DFT results

We ran SCAN+rVV10 on cubic BaSrNiSbO6 in F-43m (+2% biaxial strain parallel to (001)) and found that its theoretical bandgap is 0.00 eV.

When rhombohedral MgLa2PbO6 in R-3 is calculated with GGA-PBEsol, the theoretical bandgap is 2.56 eV.